First-principles data

Q: What does DFT-r2SCAN give for CsCl-type LaIn in Pm-3m (r2SCAN structure) (remark: the lattice has imaginary phonons at 295 K in one or more functionals)?
A: The ballistic conductance per area (across the (001) plane) is 0.228 ×10¹⁵ S/m², the ballistic conductance per area (across the (110) plane) is 0.233 ×10¹⁵ S/m² and the ballistic conductance per area (across the (111) plane) is 0.228 ×10¹⁵ S/m².

Q: What does DFT-PBEsol give for SrPtGe3 in I4mm, #107 (r2SCAN-relaxed structure)?
A: The ballistic conductance per area (across the (001) plane) is 0.361 ×10¹⁵ S/m², the ballistic conductance per area (across the (100) plane) is 0.447 ×10¹⁵ S/m², the ballistic conductance per area (across the (110) plane) is 0.443 ×10¹⁵ S/m², the ballistic conductance per area (across the (101) plane) is 0.442 ×10¹⁵ S/m² and the ballistic conductance per area (across the (111) plane) is 0.439 ×10¹⁵ S/m².

Task: estimate the DFT-r2SCAN result for Re3Ge7 in Cmcm, #63 (r²SCAN geometry, a < b < c setting).
Answer: ballistic conductance per area (across the (001) plane) 0.0697 ×10¹⁵ S/m², ballistic conductance per area (across the (100) plane) 0.159 ×10¹⁵ S/m², ballistic conductance per area (across the (010) plane) 0.0713 ×10¹⁵ S/m², ballistic conductance per area (across the (110) plane) 0.150 ×10¹⁵ S/m², ballistic conductance per area (across the (101) plane) 0.158 ×10¹⁵ S/m² and ballistic conductance per area (across the (011) plane) 0.0707 ×10¹⁵ S/m²

Q: What does LAK give for hafnium diantimonide in Pnnm, #58 (r2SCAN-relaxed structure, c < a < b)?
A: The ballistic conductance per area (across the (001) plane) is 0.0915 ×10¹⁵ S/m², the ballistic conductance per area (across the (100) plane) is 0.0696 ×10¹⁵ S/m², the ballistic conductance per area (across the (010) plane) is 0.107 ×10¹⁵ S/m², the ballistic conductance per area (across the (110) plane) is 0.0826 ×10¹⁵ S/m², the ballistic conductance per area (across the (101) plane) is 0.0903 ×10¹⁵ S/m² and the ballistic conductance per area (across the (011) plane) is 0.0942 ×10¹⁵ S/m².

Task: estimate the LAK result for PtSbS in P213 (r2SCAN structure).
Answer: ballistic conductance per area (across the (001) plane) 0.237 ×10¹⁵ S/m², ballistic conductance per area (across the (110) plane) 0.232 ×10¹⁵ S/m² and ballistic conductance per area (across the (111) plane) 0.232 ×10¹⁵ S/m²

Q: What does r2SCAN + SOC give for NiBi3 in Pnma, #62 (structure optimized with r2SCAN, axes chosen so that c > a > b) (remark: without dispersion, so weakly bound layers or chains may lie too far apart)?
A: The ballistic conductance per area (across the (001) plane) is 0.166 ×10¹⁵ S/m², the ballistic conductance per area (across the (100) plane) is 0.150 ×10¹⁵ S/m², the ballistic conductance per area (across the (010) plane) is 0.390 ×10¹⁵ S/m², the ballistic conductance per area (across the (110) plane) is 0.362 ×10¹⁵ S/m², the ballistic conductance per area (across the (101) plane) is 0.160 ×10¹⁵ S/m² and the ballistic conductance per area (across the (011) plane) is 0.373 ×10¹⁵ S/m².

Task: estimate the DFT-PBEsol result for CoSn-type RhPb (remark: not checked against measurements; the lattice has imaginary phonons at 295 K in one or more functionals).
Answer: ballistic conductance per area (across the (0001) plane) 0.858 ×10¹⁵ S/m², ballistic conductance per area (across the (10-10) plane) 0.242 ×10¹⁵ S/m², ballistic conductance per area (across the (11-20) plane) 0.247 ×10¹⁵ S/m², ballistic conductance per area (across the (10-11) plane) 0.649 ×10¹⁵ S/m² and ballistic conductance per area (mean over all planes) 0.491 ×10¹⁵ S/m²

Task: estimate the LAK result for Ru2NbAl in Fm-3m, #225 (r2SCAN-relaxed structure) (remark: its Fermi surface is small, so slight doping could change this greatly; it has a gap, or nearly one, in some functional, so may be no metal).
Answer: ballistic conductance per area (across the (001) plane) 0.0160 ×10¹⁵ S/m², ballistic conductance per area (across the (110) plane) 0.0164 ×10¹⁵ S/m² and ballistic conductance per area (across the (111) plane) 0.0167 ×10¹⁵ S/m²

Task: estimate the r2SCAN + SOC result for beta-zirconium monosilicide in Cmcm, #63 (remark: not checked against measurements).
Answer: ballistic conductance per area (across the (001) plane) 0.341 ×10¹⁵ S/m², ballistic conductance per area (across the (100) plane) 0.300 ×10¹⁵ S/m², ballistic conductance per area (across the (010) plane) 0.293 ×10¹⁵ S/m², ballistic conductance per area (across the (110) plane) 0.306 ×10¹⁵ S/m², ballistic conductance per area (across the (101) plane) 0.300 ×10¹⁵ S/m² and ballistic conductance per area (across the (011) plane) 0.344 ×10¹⁵ S/m²

Q: What does r2SCAN + SOC give for Sr3Rh8B6 in Fmmm, #69 (r²SCAN geometry, a < b < c setting)?
A: The ballistic conductance per area (across the (001) plane) is 0.314 ×10¹⁵ S/m², the ballistic conductance per area (across the (100) plane) is 0.344 ×10¹⁵ S/m², the ballistic conductance per area (across the (010) plane) is 0.294 ×10¹⁵ S/m², the ballistic conductance per area (across the (110) plane) is 0.328 ×10¹⁵ S/m², the ballistic conductance per area (across the (101) plane) is 0.352 ×10¹⁵ S/m² and the ballistic conductance per area (across the (011) plane) is 0.334 ×10¹⁵ S/m².

Task: estimate the DFT-HSE06 result for La2Sn5 in Cmmm, #65 (relaxed using the r2SCAN functional, a the shortest axis and b the longest).
Answer: ballistic conductance per area (across the (111) plane) 0.305 ×10¹⁵ S/m²

Task: estimate the DFT-r2SCAN result for TaReSi in P-62m, #189 (r2SCAN-relaxed structure).
Answer: ballistic conductance per area (across the (0001) plane) 0.519 ×10¹⁵ S/m², ballistic conductance per area (across the (10-10) plane) 0.365 ×10¹⁵ S/m², ballistic conductance per area (across the (11-20) plane) 0.369 ×10¹⁵ S/m² and ballistic conductance per area (across the (10-11) plane) 0.513 ×10¹⁵ S/m²